First-principles data

vitreous CaMgSi2O6, reaction Ca-O + NH3 → Ca-NH2 + H-O of one molecule with one Ca-O bond, at one 2.38 Å bond picked for a low transition state, with the attacked Ca bonded to 5 O, and the leaving O to 1 Si and 3 Ca at angles of 112°, 118° and 136° to the bond, at the transition state
functional: r²SCAN+rVV10
remark: a learned potential made the glass; other bonds change too
net charge on the attacked Ca by Bader partitioning: 1.60 e
q_Bader(leaving O): -1.48 e
net Bader charge on the reacting molecule's N: -1.44 e
q_Bader(transferred H): 0.65 e